crystal; space group; system; functional; remark; result
amorphous Si3N4 with NH2 and NH surface densities of 4.3 and 4.3 nm⁻², respectively; -; "surface Si atom (bonded to 4 N; 3.6 Å below the adsorbate-free surface's top heavy atom) beside intact adsorbed Zr(NMe2)4, adsorbed at an areal density of 0.86/nm²"; r2SCAN on r2SCAN+rVV10 geometries; "one small patch, and a learned potential made the glass; the surface is metastable, as it has a lower form; partly dissociated, with a bond stretched by over 18%; a bond of the surface opens"; "ground-state QTAIM charge of Si 3.06 e; net Bader charge of the core-ionized silicon atom, core-hole charge included 2.98 e"
bare Si(100) p(2×2) surface with tilted dimers; -; "surface Si atom (bonded to 3 Si, and to Si of the adsorbate; 0.4 Å below the adsorbate-free surface's top heavy atom) beside reacted SiI4 (split into I2Si (on Si) and 2 × I (on Si)), adsorbed at an areal density of 0.85/nm²"; r2SCAN on r2SCAN+rVV10 geometries; other products may be lower; "ground-state QTAIM charge of Si 0.01 e; net Bader charge of the core-ionized silicon atom, core-hole charge included -1.37 e"
α-quartz SiO2; P3221; P on Si's site next to S on O's site, charge -1, atom: Si with 3 O at 1.63 to 1.64 Å and 1 S at 2.01 Å, 1.9 Å from the defect; DFT-r2SCAN; -; "Si Bader charge q (ground state) 3.08 e; change in Si Bader charge relative to the perfect crystal -0.15 e"
4H-SiC; -; As_Si-O_i associate, 4H phase, q = -1, Si lattice site with 4 Si–C distances of 1.88–1.89 Å; DFT-r2SCAN; -; "Si Bader charge (mean of 2 atoms, 4.4 Å from defect centre) 2.75 e; QTAIM charge of a single C atom 4.9 Å away from the defect centre -2.71 e"
bare, unpassivated NiSi(010) (space group No. 62, Pnma setting, b shortest); -; "surface Si atom (bonded to 4 Ni and Si, and to Cl of the adsorbate; 0.1 Å above the adsorbate-free surface's top heavy atom) beside reacted ClF3 (split into Cl (on Si) and 3 × F (on Si)), adsorbed at an areal density of 0.89/nm²"; r2SCAN on r2SCAN+rVV10 geometries; "the thin slab distorts; the surface is metastable, as it has a lower form; other products may be lower"; "ground-state QTAIM charge of Si 0.93 e; net Bader charge of the core-ionized silicon atom, core-hole charge included 0.15 e"
gaseous silanol (SiH3(OH)); -; Si atom (bonded to 3 H and O), isolated molecule; r2SCAN on r2SCAN+rVV10 geometries; -; "ground-state QTAIM charge of Si 2.80 e; net Bader charge of the core-ionized silicon atom, core-hole charge included 2.16 e"
clean CoSi2(111) surface with Si–Co–Si trilayer termination; -; "surface Si atom (bonded to 3 Co and 2 Si, and to N of the adsorbate; 0.1 Å above the adsorbate-free surface's top heavy atom) beside intact adsorbed Sn(NMe2)4, adsorbed at an areal density of 0.91/nm²"; r2SCAN on r2SCAN+rVV10 geometries; "partly dissociated, with a bond stretched by over 18%; at best metastable, as a reacted form is lower"; "ground-state QTAIM charge of Si 0.99 e; net Bader charge of the core-ionized silicon atom, core-hole charge included 0.11 e"